Simulation summary

Compound	System	Method	Remark	Result
the gas-phase ion-pair formation e⁻ + La(NCO)3 → La(NCO)2⁺ + NCO⁻ + e⁻	-	PBE0-D3(BJ)//ωB97X-D3(BJ)	not checked against measurements	thermodynamic threshold energy at 0 K 7.46 eV
P segregant at the Al-terminated Ir(111)/α-Al₂O₃(0001) coincidence interface	most energetically favourable site, 1 impurity atom per 0.77 nm², cell matching 3:1, misorientation 30°, strain on Al₂O₃ -1.1%/-1.1%	r²SCAN	an idealized interface, with no sites tried inside the Al2O3	distance from the P solute to the nearest Ir atom 2.39 angstrom; distance from the P solute to the nearest O atom 2.90 angstrom; distance from the P solute to the nearest Al atom 2.93 angstrom; q_Bader of the P solute 0.07 e; V_Vor(P solute) 14.1 Å^3
(101) surface of α-cristobalite SiO₂ with a single-silanol density of 4.9 nm⁻²	etch step (*O)2(*S)SiF + H(g) → (*O)2SiHF + *S• (H• breaking the Si-S back bond, from the Si side; S in place of one of the site's O neighbours), periodic slab with a lateral area of 1.63 nm²	r2SCAN+rVV10	charges from the smooth valence density	Bader effective charge of the reacting Si atom at the reaction's saddle point 3.06 e; Bader effective charge of the reacting S atom at the reaction's saddle point -0.83 e; Bader effective charge of the reacting H atom at the reaction's saddle point -0.47 e
the reaction Si2H6* → SiH3SiH2* + H* on Si-terminated PtSi(011) (axes b < a < c) precovered with 3.8 CH2CHCH2 per nm²	1.58 nm² cell	rev-vdW-DF2	not checked against measurements	ΔE_rxn (species adsorbed separately) -0.57 eV
bare ruthenium (0001) substrate	gain peak (mostly the bend of CH bonded to two C and O) in the infrared difference spectrum (after less before, reacting groups only, field normal to the surface, 20 cm-1 line width) of the step AlMe2(OiPr) → AlMe(OiPr)* + Me*, lateral cell size 1.0 nm²	r2SCAN+rVV10	not checked against measurements; the product may have lower forms	IR intensity gained per cell (single-line equivalent at equal height) 3.3 km/mol
a shorted capacitor of polar (Pca21) Hf0.5Zr0.5O2 (001) between Ti-ended TiN(111) electrodes	8 cation planes thick, ordered alloy, rock-salt TiN strained to fit the film, abrupt single-domain model, polarization counted from cubic fluorite, with 1/2 O added and 1/2 H added for each outermost cation at its top interface, polarized toward the top interface	LDA on r2SCAN+rVV10 geometries	the same calculation in HSE06 missed its lab check	electron SBH at the interface on the tail side of the polarization vector 0.76 eV; Schottky barrier for electrons ΦBn (P toward the contact) 0.90 eV; Schottky barrier for holes ΦBp (P away from the contact) 3.25 eV; Schottky barrier for holes ΦBp (P toward the contact) 3.11 eV
the aqueous cleavage of the Si-H bond of Si(SiH3)3-H (a cluster model of silicon) by F⁻	6 further explicit waters, etchant at 1 mol/L, associative path	LC-ωPBE-D3(BJ)/SMD//B3LYP-D4	this method missed its lab check; the change with temperature is unreliable	per-bond log10 TST rate (rate in s⁻¹) for 1 M etchant at T = 80 °C -6.2
amorphous In-Ga oxide (In:Ga = 1:2)	Ga atom (bonded to 4 O and 1 H; to 4 O without the defect; 1.78 Å from the defect) at interstitial H (charge -1; as H on metal; nearest metals Ga at 1.6 Å, Ga at 1.8 Å, Ga at 2.9 Å, Ga at 3.1 Å and In at 3.2 Å)	r²SCAN	not checked against measurements; a learned potential made the glass; usually not the lowest form at this charge; includes a lasting rearrangement of the glass; without the cell's charged background, about 0.2 eV higher per unit of positive charge; with the core hole its sign may differ	initial-state contribution to the Ga 1s binding energy shift from the average over Ga atoms in the defect-free film 0.26 eV; defect-induced initial-state shift in the Ga 1s binding energy of the same atom -0.21 eV
non-crystalline Ga-Zn oxide of metal composition Ga:Zn = 5:1	O atom (bonded to 3 Ga; 2.58 Å from the defect) at interstitial H (charge +1; as a hydroxyl; nearest metals Ga at 2.3 Å, Ga at 2.4 Å, Ga at 2.7 Å, Ga at 2.9 Å and Ga at 3.1 Å)	r²SCAN	such values missed their lab check; a learned potential made the glass; the sign means little, as η is near 1	¹⁷O quadrupolar coupling constant C_Q 4.48 MHz; ηQ 0.99
decomposition of SiBr₃CH₃* into SiBr₂CH₃* and Br* over Si/Ti-terminated TiSi₂(131) in the C54 phase (lattice constants ordered a < b < c)	-	RPBE//rev-vdW-DF2	-	activation energy from the adsorbed reactant 0.13 eV; transition-state energy referenced to the vapour-phase reactant 0.05 eV
the reaction HfCp2Cl* → HfCp2* + Cl* on Hf/N-terminated HfN(100)	-	r2SCAN+rVV10//rev-vdW-DF2	the same calculation in rev-vdW-DF2 missed its lab check	activation energy from the adsorbed reactant 0.52 eV
amorphous In-Ga-Zn oxide (In:Ga:Zn = 1:2:1)	O atom (bonded to 4 In; 2.75 Å from the defect) at an O vacancy holding two H (charge +2; as one H on metal and a hydroxyl; the missing O was bonded to 2 In, 1 Ga and 1 Zn; nearest metals Zn at 2.0 Å, In at 2.2 Å, In at 2.3 Å, Ga at 2.5 Å and In at 3.4 Å)	r²SCAN	such values missed their lab check; a learned potential made the glass	¹⁷O quadrupolar coupling constant C_Q -2.46 MHz; ηQ 0.61